Simulation summary

r2SCAN meta-GGA run on lanthanum iridium rhodium germanide (La₂Ir₃RhGe₄) (#115), at 20 GPa (remark: doubtful: the k-mesh, or the interpolation on it, may be too coarse) finished: density of states N(E) averaged over approximately EF ± 0.2 eV = 0.496 states/eV per atom
LAK run on Sc₂ZrPd intermetallic (#123), (001) plane strained biaxially by +1% (remark: doubtful: the average over energy may be far from the value at the Fermi level itself, and can even change the other way) finished: density of states N(E) averaged over approximately EF ± 0.2 eV = 1.040 states/eV per atom